## SiH$_2$I adsorbed on a silicon-terminated NbSi$_2$(10$\bar{1}$2) slab precovered with 16.3 fluorine atoms per nm², 1.53 nm² surface supercell
r2SCAN+rVV10//rev-vdW-DF2 results
remark: the same calculation in rev-vdW-DF2 missed its lab check on clean surfaces; the surface itself rearranges; the layer rearranges into a higher form than its reference, and a lower one may exist; an adsorbed state may be short-lived; a bond is so stretched that an adsorbate may be little more than its pieces; the layer has a lower arrangement that the search missed; may include a further rebuilding of the surface; the clean surface was searched harder than the layer
ΔE$_{ads}$ relative to the clean surface (positive = weaker adsorption): 1.69 eV

## S_Si at the coincidence interface of tetragonal MoSi$_2$(110) with elemental Ti(0001), 0.71 nm² of interface per solute atom, supercell with 4:9 surface cells, rotation angle 0.1°, in-plane strains in Ti of 2.8% and 2.5%
r2SCAN results
remark: not checked against measurements; an idealized interface, with no sites tried inside the Ti; a lower structure may exist; a lower, rearranged form isn't counted
E$_{seg}$ at the most stable segregation site, relative to a substitutional site in bulk MoSi$_2$ (negative if bound): -1.64 eV

## gaseous Nb(tBu)Cl4, name: (tert-butyl)tetrachloroniobium
r2SCAN-D4//ωB97X-D3(BJ) results
remark: not checked against measurements
vertical IP: 9.28 eV
adiabatic ionisation energy (cation relaxes to weakly associated fragments): 7.47 eV
VEA: 2.17 eV
adiabatic electron affinity (EA_a): 2.57 eV
negative-ion vertical detachment energy: 2.70 eV

## hafnon (hafnium(IV) silicate), Mn-on-Hf substitution (Mn$_\text{Hf}$), q = +1, S = 2, approx. Cs point group
DD-PBE0 on HSE06 geometries results
remark: the ground state is unsure
net spin magnetization summed over all Hf sites: -0.01 electrons
net spin magnetization summed over all Mn sites: 3.13 electrons
net spin magnetization summed over all O sites: 0.88 electrons
net spin magnetization summed over all Si sites: 0.00 electrons

## Si$_{36}$O$_{75}$H$_6$ model of amorphous SiO$_2$ with a 1:6 OH-to-Si ratio, reaction Si-OH + H2S → Si-SH + H2O of one molecule with one Si-OH bond, at one 1.61 Å bond picked as typical, with the attacked Si bonded to 4 O, and the leaving O to 1 H and 1 Si at an angle of 117° to the bond, at the transition state
r2SCAN+rVV10 results
remark: the glass is a bond-switching model; the highest of 2 saddles; a higher saddle may lie on the way
imaginary frequency (rest of the glass fixed): 55 cm-1
internuclear distance r between the attacked silicon and the leaving oxygen: 2.24 Å
Si–S distance (attacked atom to the molecule's S): 2.17 Å
internuclear distance r from the transferred H to the S of the attacking molecule: 2.36 Å
O···H distance (leaving atom to transferred atom): 0.97 Å

## a-InGaZnO (In:Ga:Zn = 3:2:1), O atom (bonded to 2 Ga and 1 Zn; to 1 In, 2 Ga and 1 Zn without the defect; 2.62 Å from the defect) at an O vacancy holding two H (charge 0; as two H on metals; the missing O was bonded to 2 In, 1 Ga and 1 Zn; nearest metals Zn at 1.7 Å, Ga at 2.0 Å, In at 2.8 Å, In at 2.8 Å and In at 3.2 Å)
r2SCAN results
remark: such values missed their lab check; a learned potential made the glass; includes a lasting rearrangement of the glass
C_Q (e²qQ/h) of ¹⁷O: 4.82 MHz
quadrupolar asymmetry: 0.67

## Zr(NMe2)4 adsorbed on fluorinated bixbyite In2O3(111), with 3.4 bridging F per nm², associative (non-dissociative) adsorption at 0.56 nm⁻²
r2SCAN+rVV10 results
remark: not checked against measurements; a bond of the surface opens
energy of adsorption, negative when adsorption is favorable: -3.17 eV

## hydroxylated β-Ga2O3(010), with 5.8 terminal OH and 5.8 bridging OH per nm², reaction O-SnMe(NMe2)2* + H2O → O-SnMe(NMe2)(OH)* + HNMe2 (co-reactant's ligand exchange; following O-H* + SnMe(NMe2)3 → O-SnMe(NMe2)2* + HNMe2; the grafted Sn is bonded to one O and one OH of the surface), 1.37 nm² cell
RPBE//r2SCAN+rVV10 results
remark: not checked against measurements; includes a rearrangement after desorption
energy required to desorb the gaseous product: -1.23 eV

## an O vacancy near the interface of Al2O3 on Ga-terminated GaAs(001), 0.1 Å into the amorphous Al2O3 from interface 2, the lower cation-terminated (001) face of GaAs against Al2O3, at a site bonded to 1 Al + 2 Ga
HISS results
remark: one site in one model; shallow levels aren't counted; a lower structure may be missing
thermodynamically stable charge state for E$_F$ at the GaAs valence band maximum: 2 e
favored charge state under n-type-limit conditions, E$_F$ = E$_C$ of GaAs: 0.00 e

## 6 Nb atoms clustered on an α-cristobalite SiO$_2$(101) surface having 4.9 single surface hydroxyls (one OH per Si) per nm², most stable structure that is 3D or stands on the surface
r2SCAN+rVV10 results
minimum Nb–Nb distance within the cluster: 2.40 Å
shortest bond length to surface O: 2.20 Å
Bader net charge on the supported cluster (positive = electron-deficient): 1.19 e
μ$_{spin}$(cluster), Hirshfeld: 0.0 μ_B
cluster–support adhesion energy, E$_{adh}$ (gas-phase cluster fixed in the adsorbed geometry as reference, positive for binding): 3.43 eV

## the reaction SiHOC(CF3)(CHC(CF3)(O))* → SiOC(CF3)(CHC(CF3)(O))* + H* on Rh(100)
harmonic transition-state theory on rev-vdW-DF2 results
remark: this method missed its lab check on barriers; further bonds break past the saddle
base-10 logarithm of the forward reaction rate constant in s⁻¹ at 200 °C: 7.9
base-10 logarithm of the forward reaction rate constant in s⁻¹ at 300 °C: 8.9
base-10 logarithm of the forward reaction rate constant in s⁻¹ at 400 °C: 9.5
common logarithm of the rate constant of the back reaction in s⁻¹ per site, at 300 °C and unit coverages: 6.0

## homogeneous gas-phase protolytic reaction between In(CH$_3$)$_3$ and HBr producing In(CH$_3$)$_2$Br and CH$_4$
transition-state theory with Eckart tunneling on CCSD(T)//ωB97X-D3(BJ) results
remark: the same calculation in ωB97M-V missed its lab check on rates; its basis overbinds saddles with such heavy atoms, so the barrier is probably too low
common logarithm of the high-pressure limiting rate coefficient in cm³ molecule⁻¹ s⁻¹ at 100 °C: -14.0
common logarithm of the high-pressure limiting rate coefficient in cm³ molecule⁻¹ s⁻¹ at 200 °C: -13.9
common logarithm of the high-pressure limiting rate coefficient in cm³ molecule⁻¹ s⁻¹ at 300 °C: -13.7
common logarithm of the high-pressure limiting rate coefficient in cm³ molecule⁻¹ s⁻¹ at 400 °C: -13.6

## gallium vacancy near the interface of Al$_2$O$_3$ with the (110) surface of In$_{0.5}$Ga$_{0.5}$As, 5.0 Å into the In$_{0.5}$Ga$_{0.5}$As from interface 1, the upper (110) face of In$_{0.5}$Ga$_{0.5}$As against Al$_2$O$_3$, site bonded to 4 As
TASK results
remark: one site in one model; includes a wider rearrangement of the stack; the defect moves or rebonds away from this site; not converged with the cell's size; the same calculation in HSE06 missed its lab check
+1/-3 CTL relative to the In$_{0.5}$Ga$_{0.5}$As VBM: 0.28 eV

## a-InGaZnO (In:Ga:Zn = 1:3:2), O atom (neighbours Ga at 1.79 Å (which has 4 O), Ga at 1.86 Å (4 O), Ga at 2.02 Å (5 O)), pristine, quenched model 6
HSE06 ΔSCF on r2SCAN geometries results
remark: not checked against measurements; a learned potential made the glass
O 1s core-level binding energy shift relative to the O average in the defect-free film: 0.34 eV

## C in Fd-3m, N on C's site next to S on C's site, in its lowest form at each charge
HSE06 results
variation in defect formation energy with Fermi level at the top of the valence band, charge state +2, isotropic volume change of -1.5%: 384 meV
variation in defect formation energy with Fermi level at the top of the valence band, charge state +2, isotropic volume change of +1.5%: -376 meV
formation energy shift for q = +2 at E$_F$ = E$_V$ under -2% in-plane biaxial strain on (001), energetically preferred orientation: 1168 meV
formation energy shift for q = +2 at E$_F$ = E$_V$ under +2% in-plane biaxial strain on (001), energetically preferred orientation: -395 meV
strain-induced shift in formation energy for the lowest-energy defect orientation, uniaxial stress along [110], -1% strain, q = +2, E$_F$ = E$_{VBM}$: 263 meV
strain-induced shift in formation energy for the lowest-energy defect orientation, uniaxial stress along [110], +1% strain, q = +2, E$_F$ = E$_{VBM}$: -163 meV

## gaseous LaCl2(NCO), name: dichloro(isocyanato)lanthanum
G0W0@ωB97X-D3(BJ)//ωB97X-D3(BJ) results
remark: not checked against measurements
E$_B$ of occupied level 13 (numbered from the HOMO, degenerate levels grouped): 28.4 eV
E$_B$ of occupied level 14 (numbered from the HOMO, degenerate levels grouped): 33.5 eV

## reaction of adsorbed Ni(CH$_2$CHCH$_2$) with adsorbed H to give adsorbed Ni and adsorbed CH$_3$CHCH$_2$ on the Al-terminated (10$\bar{1}$1) surface of Ni$_2$Al$_3$
harmonic transition-state theory on rev-vdW-DF2 results
remark: this method missed its lab check on barriers; the surface itself rearranges; the saddle is only one stage's, and another may be higher; DFT didn't follow the whole path
log10 k$_{fwd}$ (s⁻¹ per site, unit coverages) at 200 °C: -2.6
log10 k$_{fwd}$ (s⁻¹ per site, unit coverages) at 300 °C: 0.0
log10 k$_{fwd}$ (s⁻¹ per site, unit coverages) at 400 °C: 1.8

## clean (0001) surface of β-Si$_3$N$_4$, Cl atom (bonded to Si of the surface; one of 2 alike) of reacted Cl2 (split into 2 × Cl (on Si)), θ = 0.67 nm⁻²
PBEsol ΔSCF on r2SCAN+rVV10 geometries results
remark: not checked against measurements; the surface is metastable, as it has a lower form; other products may be lower
Cl 2p3/2 core-level shift (CLS) from Cl bonded to Cl in the free Cl$_2$ molecule: -3.51 eV

## cyclo[CH(SiI$_2$)CHCHCHCH](a) → Cp(a) + SiI$_2$(a) step on a Ti$_5$Si$_3$(0001) slab with mixed Si–Ti termination
harmonic transition-state theory on optB88-vdW//rev-vdW-DF2 results
remark: the same calculation in rev-vdW-DF2 missed its lab check on barriers; the surface itself rearranges; the program warned about an electronic state
base-10 logarithm of the forward reaction rate constant in s⁻¹ at 200 °C: 4.0
base-10 logarithm of the forward reaction rate constant in s⁻¹ at 300 °C: 5.6
base-10 logarithm of the forward reaction rate constant in s⁻¹ at 400 °C: 6.7

## Si(111), with one H on each top Si atom, then modified (added HCl: 3.5 per nm²), recoil ejection of H from the surface, kick along the outward normal to the H atom, which has 1 H-Si bond to the surface and lies 0.20 Å below the highest atom, 1.15 nm² cell at 0 K
r2SCAN results
remark: Bader's method divides the host's own bonds unreliably
mean partial charge from Bader analysis on the silicon attached to it before momentum transfer: 1.97 e

## Ni(PF$_3$)$_4$(g) + 2 SiH$_2$I$_2$(g) → NiSi(s) + SiI$_4$(g) + 4 PF$_3$(g) + 2 H$_2$(g)
ωB97M-V with measured sublimation enthalpies and rev-vdW-DF2's formation energy of the solid results
remark: this method missed its lab check
ΔH(298 K) of reaction: -0.10 eV

## HfO$_2$:(Sc,Mo) in the polar Pca2₁ phase, on 12.5% and 6.25% of cation sites respectively, 0 GPa, Hf$_{26}$Sc$_4$Mo$_2$O$_{64}$ quasirandom supercell, single configuration
r2SCAN+rVV10 results
average effective coordination number of Sc: 6.4
d$_{mean}$(Sc), bond length: 2.148 Å
average effective coordination number of Hf: 6.6
d$_{mean}$(Hf), bond length: 2.125 Å
average effective coordination number of Mo: 5.4
d$_{mean}$(Mo), bond length: 1.917 Å

## amorphous In-Zn-O with In:Zn = 5:1, O atom (bonded to 3 In and 1 Zn at 2.14 to 2.25 Å), pristine, quenched model 6
HSE06 on r2SCAN geometries results
remark: such values missed their lab check; a learned potential made the glass
C_Q (e²qQ/h) of ¹⁷O: 2.32 MHz

## the gas-phase insertion SiCl4 + SiHCl → SiHCl2SiCl3
transition-state theory with Eckart tunneling on CCSD(T)//ωB97X-D3(BJ) results
remark: the same calculation in ωB97M-V missed its lab check on rates; may be far slower at low pressure
common logarithm of the high-pressure limiting rate coefficient in cm³ molecule⁻¹ s⁻¹ at 100 °C: -18.1
common logarithm of the high-pressure limiting rate coefficient in cm³ molecule⁻¹ s⁻¹ at 200 °C: -17.2
common logarithm of the high-pressure limiting rate coefficient in cm³ molecule⁻¹ s⁻¹ at 300 °C: -16.6
common logarithm of the high-pressure limiting rate coefficient in cm³ molecule⁻¹ s⁻¹ at 400 °C: -16.2

## α-aluminum(III) oxide in R$\bar{3}$c, #167, interstitial Cu atom (Cu$_\text{i}$), net spin moment: 1 μB for charge 0, 0 μB for charge -1, metastable defect configuration for charge 0
HISS results
remark: one charge is never the lowest (negative U); one vibration describes it poorly; such barriers missed their lab check, and real ones can be far lower
classical barrier for electron capture at charge state 0 (configuration-coordinate diagram): 0.01 eV
Marcus barrier for electron capture in charge state 0: 0.01 eV

## near-interface V_Si decorated with H at the HfO$_2$–Si(001) interface, 3.1 Å into the silicon from its upper (001) interface with HfO$_2$ (interface 1)
HSE06 results
remark: one site in one model
net magnetic moment (spin only) in charge state -2: 1 μ_B
minimum bond length at the H atom (H–Si bond), charge state -2: 1.498 Å
IAO charge on the hydrogen atom (q = -2): -0.06 e
peak single-atom spin from Hirshfeld population analysis, on Si, in the -2 charge state: 0.24 μ_B

## dissociative electron ionisation of isolated SeCl(NiPr$_2$) (products: SeCl, rearranged NiPr$_2$⁺, 2 e⁻)
r2SCAN-D4//ωB97X-D3(BJ) results
remark: not checked against measurements
thermochemical reaction threshold ΔE(0 K): 6.92 eV

## Pt in Fm-3m, Ti on Pt's site at the 1/2⟨110⟩ edge dislocation, Burgers vector 1/2⟨110⟩, line along ⟨112⟩, glide plane (111), one defect per 9.6 Å of line
PBEsol results
Ti nearest-neighbour distance at the dislocation core: 2.61 Å
net charge of Ti at the dislocation core from Löwdin population analysis: 0.41 e
distance r from the core center, most stable site: 1.4 Å
excess Voronoi volume of its most stable site in the clean dislocation core: 8.3 %

## amorphous In-Zn-O with In:Zn = 2:1, In atom (bonded to 5 O at 2.04 to 2.21 Å), pristine, quenched model 3
r2SCAN results
remark: such values missed their lab check, which had only other elements; a learned potential made the glass
¹¹⁵In nuclear quadrupole coupling constant (C_Q): 359 MHz
quadrupolar asymmetry: 0.31

## amorphous InGaZnO$_4$ surface carrying 6.9 × 10¹⁴ OH/cm², band of the symmetric Ga-O stretch of OH bonded to Ga and W (mixed with the bend of OH bonded to Ga and W; one mode per cell) at the reacting site after the step O-WF5* + H2O → O-WF4(OH)* + HF (earlier: WF6 binds at O-H and loses F as HF), 1.2 nm² supercell
rev-vdW-DF2 results
remark: such values missed their lab check in r2SCAN+rVV10; one small patch, and a learned potential made the glass; the product may have lower forms
harmonic wavenumber: 595 cm-1

## Ti:ZrO$_2$ in the antipolar Pbca phase, 12.5 cation% Ti, in-plane lattice fixed to the polar phase's (001) plane at +2% biaxial strain, most stable orientation of this phase, one Zr$_{28}$Ti$_4$O$_{64}$ special quasirandom structure
PBEsol results
remark: not checked against measurements
pseudocubic short-axis length: 4.896 Å
second-longest pseudocubic lattice parameter: 5.107 Å
maximum pseudocubic lattice parameter: 5.346 Å

## disilicon dinitride oxide (Si$_2$N$_2$O) in Cmc2$_1$, #36, B-on-Si substitution neighboring an Al-on-Si substitution (B$_\text{Si}$–Al$_\text{Si}$), charge -1, spin 1/2, about C1 symmetry, nucleus: Al with 1 O at 1.71 Å and 3 N at 1.80 to 1.90 Å, part of the defect, 1.9 Å from the atom with the most spin
HSE06 results
remark: the isotropic part lacks core polarization
isotropic ²⁷Al HFCC: -24.4 MHz
b(²⁷Al) = (A$_∥$ − A$_{iso}$)/2: 0.40 MHz